Calculated properties

Crystal & Space group & System & experiment & Theory & Result \\
\hline
Na2CuAuO4 & P2/c, monoclinic & - & - & r²SCAN+rVV10 & volumetric mass density 6.31 g/cm^3; energy relative to competing phases 19 meV atom⁻¹; cohesive energy per atom 3.74 eV/atom \\
LiAgF4 & C2/m & no spin & - & DFT (r2SCAN) & volumetric mass density 4.32 g/cm^3; cohesive energy per atom 3.21 eV/atom \\
HBO2 & P21, monoclinic & - & HBO2 (I, cubic, P-43n): density 2.486 g/cm³ & r²SCAN+rVV10 & volumetric mass density 2.90 g/cm^3; energy relative to competing phases 132 meV atom⁻¹; cohesive energy per atom 5.49 eV/atom \\
Cr3GeC & Cmcm & - & - & DFT (PBE) & volumetric mass density 7.00 g/cm^3; energy relative to competing phases 25 meV atom⁻¹; cohesive energy per atom 4.87 eV/atom; density of states at the Fermi level 0.75 per eV per atom \\
NaAg(CN)2 & C2/m, monoclinic & - & - & DFT (r2SCAN) & volumetric mass density 2.95 g/cm^3; energy relative to competing phases 230 meV atom⁻¹; cohesive energy per atom 4.81 eV/atom \\
Zr3GeB4 & P-6m2, hexagonal & - & - & DFT (PBE) & volumetric mass density 6.41 g/cm^3; energy relative to competing phases 52 meV atom⁻¹; cohesive energy per atom 6.83 eV/atom; density of states at the Fermi level 0.22 per eV per atom \\
UTa4N5 & P63/mmc, hexagonal & - & - & DFT (r2SCAN) & volumetric mass density 15.16 g/cm^3; energy relative to competing phases 74 meV atom⁻¹; cohesive energy per atom 7.46 eV/atom; density of states at the Fermi level 0.39 per eV per atom \\
Os2HfGe & Fm-3m, cubic & spin-unpolarized & - & DFT (r2SCAN) & volumetric mass density 17.06 g/cm^3; cohesive energy per atom 6.93 eV/atom; density of states at the Fermi level 0.025 per eV per atom \\
HgC2H6 & Pnnm, orthorhombic & - & - & r²SCAN+D4 & volumetric mass density 3.90 g/cm^3; energy relative to competing phases 180 meV atom⁻¹ \\
Cu2ZnAl2Se5 & C222, orthorhombic & - & - & DFT (r2SCAN) & volumetric mass density 4.88 g/cm^3; energy relative to competing phases 9 meV atom⁻¹; cohesive energy per atom 3.67 eV/atom \\
Na2CrBr4 & C2/m, monoclinic & - & - & r²SCAN+rVV10 & volumetric mass density 3.59 g/cm^3; energy relative to competing phases 18 meV atom⁻¹; cohesive energy per atom 3.14 eV/atom \\
Cs2GeF6 & P42/mnm, tetragonal & - & Cs2GeF6 (Fm-3m): density 4.1 g/cm³ (298 K) & r²SCAN+rVV10 & volumetric mass density 3.23 g/cm^3; energy relative to competing phases 82 meV atom⁻¹; cohesive energy per atom 4.20 eV/atom \\
NaCr5Te6Se2 & C2/m, monoclinic & - & - & DFT (r2SCAN) & volumetric mass density 5.61 g/cm^3; energy relative to competing phases 11 meV atom⁻¹; cohesive energy per atom 3.29 eV/atom; density of states at the Fermi level 0.04 per eV per atom \\
TaFe2Ir & F-43m, cubic & - & - & DFT (r2SCAN) & volumetric mass density 14.24 g/cm^3; cohesive energy per atom 6.36 eV/atom; density of states at the Fermi level 0.513 per eV per atom \\
La2InSn2 & P4/mbm, tetragonal & - & - & DFT (r2SCAN) & volumetric mass density 6.85 g/cm^3; cohesive energy per atom 4.15 eV/atom; density of states at the Fermi level 0.552 per eV per atom \\
Sr8Fe3N8 & C2/m & - & - & DFT (r2SCAN) & volumetric mass density 4.56 g/cm^3; energy relative to competing phases 13 meV atom⁻¹; cohesive energy per atom 4.29 eV/atom; density of states at the Fermi level 0.19 per eV per atom \\